Calculated properties

Compound & Symmetry & System & Functional & Result & experiment \\
\hline
KBrF2 & P63/mmc & - & DFT-r2SCAN & density 2.731 g/cm^3; average nearest-neighbor distance ⟨d_NN⟩ 2.155 Å; lattice parameter a 4.322 Å; lattice parameter c 11.80 Å; ⟨d_NN⟩ (K site, 6-fold coordination) 2.677 Å & - \\
CdSrICl3 & R3m & - & DFT-r2SCAN & density 3.748 g/cm^3; average nearest-neighbor distance ⟨d_NN⟩ 2.854 Å; lattice parameter a 4.226 Å; lattice parameter c 37.24 Å; ⟨d_NN⟩ (Cd site, 7-fold coordination) 2.945 Å & - \\
Mg6HgO7 & I4/mmm & - & DFT-r2SCAN & density 5.239 g/cm^3; average nearest-neighbor distance ⟨d_NN⟩ 2.076 Å; lattice parameter a 3.064 Å; lattice parameter c 30.96 Å; ⟨d_NN⟩ (Hg site, 6-fold coordination) 2.309 Å & - \\
ordered Si0.5Ge0.5 & I213 & - & DFT-PBEsol & density 4.344 g/cm^3; average nearest-neighbor distance ⟨d_NN⟩ 2.390 Å; lattice parameter a 6.753 Å; ⟨d_NN⟩ (Ge site, 4-fold coordination) 2.440 Å & - \\
barium titanium nitride (BaTiN2) & P4/nmm & - & DFT-r2SCAN & density 5.538 g/cm^3; average nearest-neighbor distance ⟨d_NN⟩ 2.140 Å; lattice parameter a 3.988 Å; lattice parameter c 8.040 Å; ⟨d_NN⟩ (Ti site, 5-fold coordination) 2.039 Å & - \\
Cu2PdZn4 intermetallic & I4/mmm & - & DFT-r2SCAN & density 8.136 g/cm^3; average nearest-neighbor distance ⟨d_NN⟩ 2.578 Å; lattice parameter a 5.401 Å; lattice parameter c 6.927 Å; ⟨d_NN⟩ (Cu site, 8-fold coordination) 2.578 Å & - \\
rock-salt TaC & - & (110)-plane biaxial strain: -0.8% & DFT-r2SCAN & density 14.57 g/cm^3; average nearest-neighbor distance ⟨d_NN⟩ 2.213 Å; d_min(C–first shell) 2.213 Å; first-shell C bond distance (max.) 2.229 Å; perpendicular strain ε_⊥ along the (110) normal 0.569 % & unstrained TaC (Fm-3m): density 14.3 g/cm³ (298 K) \\
Ba2InAsO6 & Fm-3m & - & DFT-r2SCAN & density 7.068 g/cm^3; average nearest-neighbor distance ⟨d_NN⟩ 2.095 Å; lattice parameter a 8.075 Å; ⟨d_NN⟩ (As site, 6-fold coordination) 1.866 Å & - \\